monoclinic HfTiSSe$_{2}$Te (No. 6)
functional: HSE06+D3(BJ)
remark: doubtful: the cell's symmetry or starting geometry may have kept it from a lower structure
calculated band gap: 0.00 eV

Pt2NiCuAl6 (P3m1)
functional: DFT-HSE06
calculated band gap: 0.00 eV

tetragonal LaSF (No. 129)
functional: DFT-PBEsol
median energy of the optical transitions: 6.295 eV

tetragonal MgCdRh$_{8}$Zn$_{4}$Si$_{2}$ (No. 139)
functional: DFT (LDA)
density of states within about 0.4 eV of the Fermi level: 0.354 states/eV per atom

orthorhombic Ag$_{9}$Cu (No. 47)
functional: EAM (force field)
remark: doubtful: it relaxed to a cell whose proportions differ from the given one's by over 8%; without LO-TO splitting
highest zone-center phonon: 179 cm-1

rhombohedral GdTlS$_{2}$ (No. 166)
functional: DFT-PBEsol
elastic constant C44: 30.11 GPa
largest spin moment on one atom: 6.772 μB
Poisson's ratio (Hill average): 0.265
longitudinal speed of sound in a polycrystal: 3.537 km/s
transverse speed of sound in a polycrystal: 2.000 km/s
elastic Debye temperature: 224.9 K

Eu3Sn2Se2Te3 (C2/m)
functional: DFT-HSE06
largest spin moment on one atom: 6.947 μB

triclinic La$_{3}$In$_{3}$Se$_{2}$S$_{4}$ (No. 1), with the lattice vectors of Y$_{3}$In$_{3}$Se$_{2}$S$_{4}$
functional: DFT-PBEsol
mean distance to the nearest neighbour: 2.828 Å
mean distance from the La site to its 6 nearest neighbours: 2.858 Å

orthorhombic CdHgZn$_{3}$Se$_{5}$ (No. 44), under biaxial strain of +3% in the (001) plane
functional: DFT-PBEsol
electron effective mass: 0.04 m_e

monoclinic TaW$_{3}$S$_{5}$Se$_{3}$ (No. 8), (100) in-plane biaxial strain of +2%, no out-of-plane cell relaxation
functional: r²SCAN+D3(BJ)
density of states within about 0.4 eV of the Fermi level: 0.226 states/eV per atom
energy relative to the unstrained cell: 12.30 meV/atom
mean in-plane stress, positive in tension: 5.071 GPa

tetragonal InAl$_{4}$P$_{4}$As (No. 82)
functional: DFT-r2SCAN
volume: 21.9 Å³/atom

rhombohedral SrAu$_{3}$ (No. 166)
functional: DFT-HSE06
volume: 24.6 Å³/atom

tetragonal BaCrS$_{2}$ (No. 129)
functional: DFT-PBEsol
magnetic moment: 0.98 μB/atom

hexagonal Ca$_{3}$Ag$_{3}$As$_{2}$Sb (No. 189)
functional: DFT-PBEsol
shear modulus (Hill average): 39.44 GPa
Young's modulus (Hill average): 98.95 GPa
elastic constant C11: 113.2 GPa
elastic constant C12: 35.43 GPa
elastic constant C13: 46.99 GPa
elastic constant C33: 121.5 GPa

SrMgNiPdSi2 (Cm)
functional: DFT-r2SCAN
density of states within about 0.4 eV of the Fermi level: 0.418 states/eV per atom
energy relative to the P2/m order: 15.74 meV/atom

monoclinic AgNCO (No. 11), under 4.5 GPa pressure
functional: rev-vdW-DF2
remark: doubtful
hole mass (harmonic mean over directions): 1.154 m_e